DFT results

* missing O atom with 2 F atoms added, near the boundary of amorphous Al₂O₃ on amorphous In₃GaZn₂O₈, distance from interface 1 into the amorphous In₃GaZn₂O₈: 0.4 Å: HSE (remark: one site in one model; a lower structure may be missing; not checked against measurements) binding energy (positive if bound) relative to 2 separate atoms of interstitial F 5.9 Å into the amorphous In3GaZn2O8 (Fermi level at the VBM of amorphous In3GaZn2O8) 0.93 eV, binding energy (positive if bound) relative to 2 separate atoms of interstitial F 5.9 Å into the amorphous In3GaZn2O8 (Fermi level at mid-gap of amorphous In3GaZn2O8) 0.93 eV, binding energy (positive if bound) relative to 2 separate atoms of interstitial F 5.9 Å into the amorphous In3GaZn2O8 (Fermi level at the CBM of amorphous In3GaZn2O8) 0.93 eV